Calculated properties

r2SCAN+rVV10 gives RuO4 adsorbed on a full inhibitor layer of methanesulfonic acid (bound by MeSO3H → CH3SO3* + ½ H2; 5.6 per nm²), less one molecule per cell, on bare TiN(100) (1.78 nm² cell) a shortest distance from the molecule's O to the surface's Ti of 1.75 Å, a height of the precursor's Ru above the undisturbed layer's top heavy atom of -0.7 Å and a net Bader charge of the adsorbed molecule of -1.44 e.